DFT results

With DFT (PBE), we obtain for fluorine replacing oxygen (F_{O}) in ordered Sn0.5Si0.5O2 in I-4 (F doping level: 12.5%) (remark: doubtful) a calculated widest gap near the Fermi level of 2.128 eV.